First-principles data

1. MoIr2Cu (I4/mmm): r2SCAN-L calculated Eg 0.00 eV
2. Ba2MnZn2P2O2 (I4/mmm): HSE06 calculated Eg 0.00 eV
3. rock-salt ZnO (Fm-3m), +0.75% biaxial strain in the (110) plane: HSE06 calculated Eg 2.44 eV; vs measured: unstrained ZnO (hexagonal): band gap = 3.44 eV (direct, at low temperature)
4. Al4PAs3 (R3m), (0001) biaxial strain, ε = -1%: DD-r2SCANH calculated Eg 2.18 eV
5. Ca2ScTaO6 (R-3): HSE06 calculated Eg 5.35 eV
6. dinickel germanide (Pmmn): r2SCAN calculated Eg 0.00 eV
7. Ti4Pt (R-3m), on the lattice of V4Pt: r2SCAN+SOC calculated Eg 0.00 eV
8. SrGa4O7 (C2/c): RS-DDH calculated Eg 5.78 eV